DFT results

Task: estimate the MS2 result for HfCo3B (#221).
Answer: cell volume per atom 11.0 Å³ per atom